Calculated properties

zinc blende gallium arsenide, H–N complex (H<sub>i</sub>–N<sub>As</sub>), net spin moment: 1 μB for charge 0, 0 μB for charge -1, metastable defect configuration for charge -1 by r2SCAN + one-dimensional multiphonon theory with HSE06 coupling (remark: one charge would lose its carrier to a band; from an extrapolated curve; other routes probably dominate; such values missed their lab check badly, and real capture can be far faster) => direct MPE hole capture cross section at room temperature (initial charge -1) 5.3e-22 cm²
formation of PtH(CH<sub>3</sub>)<sub>2</sub>Br(CO)<sub>2</sub> from Pt(CH<sub>3</sub>)<sub>2</sub>(CO)<sub>2</sub> and HBr by gas-phase oxidative addition by PW6B95-D3(BJ)//ωB97X-D3(BJ) (remark: the same calculation in ωB97M-V missed its lab check on transition metals' reaction enthalpies; the path may end in a higher isomer of the product) => enthalpy change from reactants to products at 298 K 5.4 kJ/mol
zinc oxide (ZnO) in P6<sub>3</sub>mc, B4 structure, stretched in the [2-1-10] direction, other stresses relaxed to a constant 2 GPa hydrostatic tension, stress and strain as increments from the hydrostatic state by PBEsol => true tensile stress at 15% strain 15.7 GPa, true tensile stress at 17.5% strain 17.3 GPa, true tensile stress at 20% strain 17.6 GPa, true tensile stress at 20.6% strain 17.5 GPa, true tensile stress at 21.2% strain 15.1 GPa
otherwise hydrogen-covered silicon (111) face, band of the antisymmetric deformation of SiH3 bonded to Si (4 modes per cell) at the reacting site after the step Si2H6(g) → SiH3* + SiH3* (at two neighbouring top atoms (bare Si and bare Si)), 1.2 nm² supercell by rev-vdW-DF2 (remark: the product may have lower forms) => intensity-weighted mean harmonic frequency 902 1/cm
rutile germanium dioxide in P4<sub>2</sub>/mnm, Mn substituting for Ge (MnGe), charge -1, spin 2, about D2h symmetry, nucleus: Ge with 6 O at 1.85 to 1.93 Å, 2.86 Å from the atom with the most spin, mean of 2 alike by DD-PBE0 on HSE06 geometries => germanium-73 quadrupole coupling constant (QCC) -22.8 MHz, N↑ − N↓ in the atom's Voronoi cell 0.005 electrons
additional O atom in a-Ta<sub>39</sub>Al<sub>14</sub>N<sub>47</sub>, one supercell, top saddle on the easiest periodic (endless) path, surrounded by Ta at 2.01, 2.03, 2.11, 2.45 Å, no zero-point energy by r²SCAN (remark: not checked against measurements; a most stable site has a host atom moved to another place, and a lower one may have been missed; a lower path may have been missed; for H in metallic glasses such barriers are mostly above the measured ones; a learned potential made the glass) => diffusion barrier 3.27 eV
hexagonal gallium nitride, Mn–In complex (MnGa–InGa), charge +1, spin 3/2, about C1 symmetry, nucleus: Ga with 4 N at 1.93 to 2.00 Å, 3.15 Å from the atom with the most spin by r2SCAN on HSE06 geometries => ⁶⁹Ga quadrupolar coupling constant C<sub>Q</sub> 15.5 MHz, N↑ − N↓ in the atom's Voronoi cell 0.007 electrons
HfSi2 in Cmcm, free-standing 0.92 nm diameter [100] nanowire, 15 atoms per repeat, as Hf5Si10, 300 K, current along the wire, by projection on atomic spheres by r²SCAN (remark: partly reconstructed from the ideal cut; magnetic here, unlike the bulk, perhaps spuriously; its moments gain little, and may vanish with more k-points) => ballistic conductance projected onto the under-coordinated atoms, normalised to the total 85.0 %
Sb2Te3 in R-3m, tetradymite structure, in tension along [0001], other stresses relaxed by r2SCAN+rVV10 => true tensile stress at 12.5% strain 1.25 GPa, true tensile stress at 15% strain 1.14 GPa
rearranged form of bare monoclinic HfO2(001), then modified (O replaced by 2 Br: 0.9 per nm²), recoil ejection of Br from the surface, kick along the outward normal to the Br atom, which has 3 Br-Hf bonds to the surface and lies 0.69 Å below the highest atom, 1.06 nm² cell at 0 K, one trajectory after a recoil of 6.328 eV by r2SCAN molecular dynamics => elevation of Br relative to its starting height at an elapsed time of 136.81 fs 3.54 Å
non-crystalline Y<sub>2</sub>O<sub>3</sub>, reaction Y-O + H2 → Y-H + H-O of one molecule with one Y-O bond, for a single typical 2.49 Å bond, target Y 5-fold coordinated by O, leaving O 4-fold by Y at 102°, 114° and 115° to the bond by r2SCAN+rVV10 (remark: this method missed its lab check on reaction energies; a learned potential made the glass; other bonds change too; the search is unsure in glasses with a metal; the molecule falls apart with no barrier) => free energy change of the reaction at 25 °C with every gaseous species at 1 bar 1.33 eV, free energy change of the reaction at 400 °C with every gaseous species at 1 bar 1.83 eV, free energy change of the reaction at 900 °C with every gaseous species at 1 bar 2.49 eV
homogeneous gas-phase silylation step Ti(CH<sub>3</sub>)Cl<sub>3</sub> + Si<sub>2</sub>Cl<sub>6</sub> → Ti(SiCl<sub>3</sub>)(CH<sub>3</sub>)Cl<sub>2</sub> + SiCl<sub>4</sub> by r2SCAN-D4//ωB97X-D3(BJ) (remark: not checked against measurements) => enthalpy change from reactants to products at 298 K 97.7 kJ/mol
non-crystalline In–Ga–Zn oxide with [In]:[Ga]:[Zn] = 1:1:2, O atom (bonded to 2 In, 1 Ga and 1 Zn at 1.90 to 2.25 Å), melt-quench model no. 7, without defects by LAK on r2SCAN geometries (remark: such values missed their lab check; a learned potential made the glass) => C_Q(¹⁷O) -2.01 MHz
ligand-exchange pathway from Zr(CH<sub>3</sub>)F<sub>3</sub> + Al(CH<sub>3</sub>)<sub>3</sub> to Zr(CH<sub>3</sub>)<sub>2</sub>F<sub>2</sub> + Al(CH<sub>3</sub>)<sub>2</sub>F in the gas phase by collision-limit rate theory on r2SCAN-D4//ωB97X-D3(BJ) (remark: not checked against measurements; no saddle was found, and the real rate may be far lower; the pair may be trapped as a complex) => log10 rate constant (upper bound, cm3 molecule-1 s-1, 100 °C, high-P limit) -12.3, log10 rate constant (upper bound, cm3 molecule-1 s-1, 200 °C, high-P limit) -11.4, log10 rate constant (upper bound, cm3 molecule-1 s-1, 300 °C, high-P limit) -10.8, log10 rate constant (upper bound, cm3 molecule-1 s-1, 400 °C, high-P limit) -10.5
one Ne atom on free-standing monolayer 1H-MoS2 with two neighbouring S vacancies in the upper face, at the penetration transition state by r2SCAN+rVV10 (remark: bonds of the sheet break open; new bonds form within the sheet) => maximum guest harmonic frequency in the rigid-sheet approximation 436 1/cm, harmonic frequency of the adsorbate's 2nd highest mode (frozen substrate) 241 1/cm, imag. freq. along the path (fixed sheet) 141 1/cm
hydroxylated m-ZrO<sub>2</sub>(-111) at a bridging OH coverage of 4.5 nm⁻², surface O atom (bonded to 3 Zr, and to S of the adsorbate; 0.7 Å below the adsorbate-free surface's top heavy atom) beside reacted SOCl2 (split into OS (on O and Zr), HCl (with H from the slab, on Zr) and Cl (on Zr)), 0.75 nm⁻² coverage by r2SCAN on r2SCAN+rVV10 geometries (remark: other products may be lower) => Bader charge on O in the ground state -1.34 e, O Bader charge (core-hole state, incl. hole charge) -0.81 e
HZO (HfZrO<sub>4</sub>) in Pc, W–Sc complex (WHf–ScHf), alloy with ordered site occupancies, energetically preferred defect structure taken separately for each charge by DD-r2SCAN (remark: its two charges lie on unlike sites or axes; not checked against measurements) => charge-state transition level (1+/0) referenced to the VBM 3.54 eV, pressure derivative of the (+1/0) level position above the valence-band maximum 2 meV/GPa, pressure derivative of the (+1/0) level depth below the conduction-band minimum 12 meV/GPa
silicon-rich amorphous SiN:H containing 13 at.% hydrogen (modeled as Si<sub>52</sub>N<sub>56</sub>H<sub>16</sub>), reaction Si-H + HBr → Si-Br + H2 of one molecule with one Si-H bond, at one 1.5 Å bond picked for a low transition state and for a low product, with the attacked Si bonded to 1 H, 2 N and 1 Si, and the leaving H to 1 Si by PBE0-D3(BJ) on r2SCAN+rVV10 geometries (remark: barely checked against measurements; the glass is a bond-switching model; probably about 0.2 eV too low, to judge by coupled cluster on molecules) => TS energy (relative to the isolated molecule and bare glass) -0.09 eV, activation barrier ΔE‡ referenced to the molecule's most stable precursor state at the bond 0.32 eV
hydroxylated anatase TiO<sub>2</sub>(001) at a terminal OH coverage of 4.7 nm⁻², N atom (in C6H16N2Ti; bonded to 2 C and Ti; one of 2 alike) of the adsorbed product of the step O-H* + O-Ti(NEtMe)3* → (O)2Ti(NEtMe)2* + HNEtMe (earlier: Ti(NEtMe)4 binds at O-H and loses NEtMe as HNEtMe), 0.78 nm⁻² coverage by r2SCAN ΔSCF on r2SCAN+rVV10 geometries (remark: not checked against measurements; the real surface's full reconstruction is left out; the product may have lower forms) => core-level N 1s binding-energy shift (relative to N bonded to 2 C and Ti in gaseous Ti(NEtMe)4) 0.46 eV, initial-state part of the N 1s shift (relative to N bonded to 2 C and Ti in gaseous Ti(NEtMe)4) 1.46 eV, final-state (screening) part of the N 1s shift (relative to N bonded to 2 C and Ti in gaseous Ti(NEtMe)4) -1.00 eV
4H-silicon carbide in P6<sub>3</sub>mc, Sc–F complex (ScSi–FC), 4H, charge state -1, S = 1/2, hexagonal Si and quasi-cubic C sites, approximately Cs symmetry by PBEsol on HSE06 geometries => integrated spin density summed over all C sites 0.24 electrons, integrated spin density summed over all F sites 0.05 electrons, integrated spin density summed over all Sc sites 0.19 electrons, integrated spin density summed over all Si sites 0.53 electrons
dissociation of adsorbed CH<sub>2</sub> into adsorbed CH and H on the Si/Ti-terminated Ti<sub>5</sub>Si<sub>3</sub>(0001) surface by optB88-vdW//rev-vdW-DF2 (remark: the same calculation in rev-vdW-DF2 missed its lab check; the program warned about an electronic state) => activation energy from the adsorbed reactant 0.53 eV
amorphous oxide of Ga and Zn in the atomic ratio 2:1, O atom (bonded to 2 Ga and 1 Zn; 3.63 Å from the defect) at interstitial H (charge -1; as a hydroxyl; nearest metals Ga at 2.4 Å, Zn at 2.4 Å, Zn at 2.5 Å, Ga at 3.0 Å and Ga at 3.4 Å) by r²SCAN (remark: not checked against measurements; a learned potential made the glass; metals trap two of the electrons; includes a lasting rearrangement of the glass; without the cell's charged background, about 0.2 eV higher per unit of positive charge; with the core hole its sign may differ) => O 1s BE shift (initial state only) vs. mean O BE of the defect-free film 0.03 eV, O 1s binding energy shift in the initial-state approximation, relative to the same atom without the defect -0.12 eV
trinickel silicide (Ni<sub>3</sub>Si) in Pm-3m, V_Si–I complex, iodine with 12 Ni in its first coordination shell by r²SCAN => ħω_min of the three I normal modes (frozen host) 20 meV, second-lowest of the three local vibrational mode energies of I (host atoms fixed) 20 meV, highest I vibrational frequency ħω in the rigid-lattice approximation 20 meV
additional O atom in a-Mo<sub>2</sub>C, in one cell, at the highest saddle of the easiest endless path, with nearby atoms Mo 1.96, Mo 1.99, Mo 2.16, C 2.24, Mo 2.40 Å away, without zero-point energy by r²SCAN (remark: not checked against measurements; a most stable site has a host atom moved to another place, and a lower one may have been missed; for H in metallic glasses such barriers are mostly above the measured ones; a learned potential made the glass) => diffusion barrier 2.56 eV